Q: What does r2SCAN give for K3TaSe4 in I-43m?
A: The formation energy is -1.3 eV per atom.

Q: What does PBE give for W₂Ta in Fd3̄m?
A: The formation energy is 0.1 eV per atom.

Task: estimate the r2SCAN result for VBC in Cmcm.
Answer: formation energy -0.1 eV per atom

Q: What does r2SCAN+rVV10 give for SnLa₂Na₂Se₅ in C2/m?
A: The formation energy is -1.7 eV per atom.